Calculations on BiRhTe (space group P2₁3, cubic) with r²SCAN+rVV10 yield a mass per unit volume of 10.45 g/cm^3, a signed distance to the hull of all other phases (positive above) of -80 meV atom⁻¹ and a cohesion energy of 4.06 eV per atom. In experiments on BiRhTe (pyrite type), the density is 10.61 g/cm³ (298 K, X-ray density).
Calculations on IrGaSn (space group F-43m, cubic) with GGA-PBEsol yield a mass per unit volume of 11.02 g/cm^3 and an electronic density of states at the Fermi level N(E_F) of 0.57 per eV per atom.
Calculations on PbSbF₉ (space group C2/c, monoclinic) with optB86b-vdW yield a mass per unit volume of 5.22 g/cm^3.
With r²SCAN, we obtain for LaLuCu4 (space group P6/mmm) a mass per unit volume of 8.38 g/cm^3, a signed distance to the hull of all other phases (positive above) of 4 meV atom⁻¹, a cohesion energy of 4.20 eV per atom and an electronic density of states at the Fermi level N(E_F) of 0.50 per eV per atom.